Calculated properties

Formula	Case	Functional	Remark	log10 kf(200 °C) in s⁻¹	log10 kf(300 °C) in s⁻¹	log10 kf(400 °C) in s⁻¹	log10 of the site-normalized backward rate constant in s⁻¹ at unit coverages, 300 °C
transfer of one oxygen atom from adsorbed RhO(acac) to the Rh(100) surface to leave adsorbed Rh(acac)	acac: acetylacetonate	harmonic transition-state theory on rev-vdW-DF2	this method missed its lab check on barriers	7.4	8.4	9.1	8.2
dissociation of adsorbed H2O2 into 2 adsorbed OH on Ir(111) with 2.9 preadsorbed PF3 per nm²	surface cell area 1.03 nm²	harmonic transition-state theory on RPBE//rev-vdW-DF2	-	12.2	12.4	12.5	-2.7